Compound  Case  Method  Remark  Initial-state Bader charge of Ir (no core hole) [e]  Bader atomic charge q(Ir) in the core-hole final state, hole charge counted [e]
bare Ir(111)  surface Ir atom (bonded to 9 Ir, and to N of the adsorbate; 0.1 Å above the adsorbate-free surface's top heavy atom; one of 2 alike) beside the adsorbed product of the step NH3 → NH2* + H* (NH3 dissociates at a bond to H), coverage 0.98 per nm²  r2SCAN on r2SCAN+rVV10 geometries  the product may have lower forms  0.14  -0.02